{"formula": "intermetallic NiAgRu6", "sg": "P2/m", "xc": "GGA-PBEsol", "mean distance from the Ni site to its 12 nearest neighbours [Å]": 2.683}
{"formula": "intermetallic Fe2CoNi3", "sg": "P2/m", "xc": "r²SCAN", "mean distance from the Ni site to its 12 nearest neighbours [Å]": 2.497}